Computed values

wurtzite GaN in P63mc, B on Ga's site next to Li on Ga's site, charge -1, spin 1/2, about C1 symmetry, nucleus: Ga with 4 N at 1.94 to 2.00 Å, 3.27 Å from the atom with the most spin by DD-PBE0 on HSE06 geometries (remark: the sign means little, as η is near 1) => ⁶⁹Ga quadrupolar coupling constant C<sub>Q</sub> 6.81 MHz